Calculated properties

According to r2SCAN, a (100)-oriented surface of Pt4Cu3Sn [I4/mmm] (8.0 Å film) has a specific surface energy of 1.76 J/m².